Simulation summary

When AlCo2Nd2 in Immm, No. 71 (pressurized to 5 GPa) is calculated with DFT (PBEsol), the longest distance from Co to its first shell of neighbours is 2.881 Å and the change in volume is -5.426 %.
When W2Co2NiRh in C2 (+1.6% biaxial strain in the (001) plane) is calculated with DFT (r2SCAN), the longest distance from Co to its first shell of neighbours is 2.785 Å and the strain normal to the (001) plane is -1.126 %.
When PtCo2SiGe in Amm2, No. 38 is calculated with DFT (PBEsol), the longest distance from Co to its first shell of neighbours is 2.794 Å.
When Co3Fe3Mn in Fmm2, No. 42 (+2.4% strain applied along the [010] axis) is calculated with DFT (r2SCAN), the longest distance from Co to its first shell of neighbours is 2.515 Å and the mean transverse strain is -0.451 %.
When Co5Ge3 in Cmmm, No. 65 ((010) biaxial strain, ε = +1.2%) is calculated with DFT (PBEsol), the longest distance from Co to its first shell of neighbours is 2.786 Å and the strain normal to the (010) plane is -1.162 %.
When MnCoNi6 in Pmm2 is calculated with DFT (PBEsol), the longest distance from Co to its first shell of neighbours is 2.467 Å.
When Ir3Co4 in Immm (at 9 GPa) is calculated with DFT (PBEsol), the longest distance from Co to its first shell of neighbours is 2.585 Å and the change in volume is -2.780 %.
When CoFeB2 in Amm2, No. 38 ((100) biaxial strain, ε = +1%) is calculated with DFT (PBEsol), the longest distance from Co to its first shell of neighbours is 2.123 Å and the strain normal to the (100) plane is -1.103 %.
When IrCoRhV in Pmmm, No. 47 ((001) biaxial strain, ε = -1.6%) is calculated with DFT (r2SCAN), the longest distance from Co to its first shell of neighbours is 2.651 Å and the strain normal to the (001) plane is 1.323 %.
When RuCoP2 in P2_1/m, No. 11 (-0.5% strain applied along the [010] axis) is calculated with DFT (r2SCAN), the longest distance from Co to its first shell of neighbours is 2.903 Å and the mean transverse strain is 0.132 %.